HSE06 predicts that the Zn_Si–V_Si pair in diamond cubic Si (charge -1, spin 1/2, about Cs symmetry, nucleus: Si with 3 Si at 2.36 to 2.41 Å and 1 Zn at 2.76 Å, 3.62 Å from the atom with the most spin, mean of 2 alike) (remark: rough, as it's sensitive to the k-mesh; the isotropic part lacks core polarization) has a smallest-magnitude principal value of the ²⁹Si hyperfine tensor of -59.7 MHz, a ²⁹Si hyperfine parameter A2 (principal values ordered by magnitude) of -60.7 MHz and a silicon-29 hyperfine interaction along the principal axis of strongest coupling of -77.4 MHz.